crystal, case, theory, remark, optical permittivity along a, optical permittivity along b, optical permittivity along c
rutile-structured TiO2, "(100) film clamped to the lattice of SnO2, space group Pnn2, the ideal rutile cell's axes", PBEsol on r2SCAN+rVV10 geometries, this method missed its lab check, 6.72, 7.47, 6.96
perovskite SrTiO3 with 3 Zr for Ti in 8 formula units, "one quasi-random cell, stress-free, space group P1, pseudocubic axes a ≤ b ≤ c", PBEsol on r2SCAN+rVV10 geometries, this method missed its lab check, 5.37, 5.38, 5.43
periodic (100) heterostructure of rutile-structured TiO2 and HfO2, "unstressed stack of alternating 2- and 2-cation-plane slabs, Pc space group, ideal rutile coordinate system", PBEsol on r2SCAN+rVV10 geometries, this method missed its lab check, 5.62, 5.75, 6.11
"(Ca, Ta) co-doped rutile TiO2 with 1 Ca and 2 Ta on Ti sites in 16 formula units", "lowest-energy arrangement identified, zero stress, space group P1, ideal rutile cell setting with a ≤ b", DFT (LDA), the same calculation in PBEsol on the r2SCAN+rVV10 structure missed its lab check; the rutile cell can't hold a distortion that may lower it, 6.91, 6.88, 7.99
rutile TiO2 with 2 Al for Ti and 1 O vacancy in 8 formula units, "one quasi-random cell, stress-free, space group Cm, the ideal rutile cell's axes a ≤ b", PBEsol on r2SCAN+rVV10 geometries, this method missed its lab check, 5.76, 5.76, 6.33
perovskite SrTiO3 with 1 La for Sr and 1 Al for Ti in 4 formula units, "lowest arrangement found, (001) film at -2% biaxial strain, space group P2, pseudocubic axes a ≤ b", PBEsol on r2SCAN+rVV10 geometries, this method missed its lab check; for one orientation of the dopants, 5.68, 5.81, 5.65
"SrTiO3 (perovskite, 4 f.u. cell, 3 Ba in place of Sr)", "lowest arrangement found, (111) film clamped to the lattice of SrRuO3, space group Pm, pseudocubic axes a ≤ b ≤ c", DFT (LDA), the same calculation in PBEsol on the r2SCAN+rVV10 structure missed its lab check; for one orientation of the dopants, 6.51, 6.48, 6.48
"CaTiO3 (perovskite, 8 f.u. cell, 6 Zr in place of Ti)", "single quasirandom supercell with P21 symmetry at zero stress, pseudocubic axes a, b, c from shortest to longest", PBEsol on r2SCAN+rVV10 geometries, this method missed its lab check, 4.99, 4.96, 4.80